Q: What does r²SCAN give for Hf-doped Σ3 (112)[1$\bar{1}$0] symmetric tilt grain boundary in bcc Mo (lowest-energy site, one solute atom per 0.73 nm²)?
A: The nearest Mo neighbour distance from the Hf solute is 2.79 Å, the q$_{Bader}$ of the Hf solute is 1.20 e and the Voronoi atomic volume of segregated Hf is 17.0 Å3.